[r²SCAN+rVV10] Cs₂Na in P6₃/mmc: maximum atomic magnetic moment μ_max = 0.12 μ_B, spontaneous magnetization = 0.00 T, unsigned degree of spin polarisation at EF = 40 %
[DFT-r2SCAN] Hf3C2As2 in P-3m1: crystallographic density Dx = 10.70 g/cm^3, E_compound − E_competing phases = 183 meV atom⁻¹, atomisation energy per atom = 6.52 eV per atom, DOS at the Fermi level = 0.43 per eV per atom
[r²SCAN+rVV10] KBaCuTeO₆ in Imm2: total magnetic moment per atom = 0.0 μB/atom
[DFT-r2SCAN] TaNi₁₃Pd₂Al₄ in P4₂/m: volume = 12 Å³ per atom
[DFT-r2SCAN] La₂(O₂)₃ in R-3c: modulus of rigidity = 45 GPa, modulus of elasticity = 118 GPa
[r²SCAN+rVV10] Ge28Sb3 in R3m: ΔHf = 0.0 eV per atom
[r²SCAN+rVV10] Rh₂Si₃Te₃ in R-3, (10-11) face: surface energy γ = 1.0 J/m²
[DFT-r2SCAN] BaRuO₄ in I4₁/a: modulus of rigidity = 21 GPa, modulus of elasticity = 56 GPa
[DFT-PBEsol] NaWO₃ in Pm-3m: total magnetic moment per atom = 0.0 μB/atom
[DFT-r2SCAN] Hf2Zr4Fe9Co3 in P-3m1: mean formation energy of a set of vacancies = 2.45 eV
[DFT-r2SCAN] cobalt diselenide in Pbcn: maximum atomic magnetic moment μ_max = 1.06 μ_B, spontaneous magnetization = 0.22 T, unsigned degree of spin polarisation at EF = 97 %, energy change from FM to the most stable non-FM ordering = 52 meV per magnetic atom
[DFT-r2SCAN] Ba12Zn11PdZr2S28 in Fmm2, (113) surface (remark: perhaps lowered by a distortion): surface energy γ = 0.6 J/m²
[DFT-r2SCAN] MgHf2N2 in P-3m1: crystallographic density Dx = 9.81 g/cm^3, atomisation energy per atom = 6.22 eV per atom, DOS at the Fermi level = 0.259 per eV per atom
[DFT-r2SCAN] RbBaTa₂Nb₃O₉ in P4mm: compression modulus = 191 GPa
[r²SCAN+rVV10] Zn₃PbSn₂P₆ in Fdd2: compression modulus = 73 GPa
[DFT-r2SCAN] Mg₂Cu₃Ge in P4₁32: compression modulus = 102 GPa